Computed values

| formula | case | functional | on-site IFC of Pb (isotropic) [eV/Å²] |
|---|---|---|---|
| B1 MgO | Pb at the Mg position (Pb_Mg), net charge +2 e | r²SCAN | 29.0 |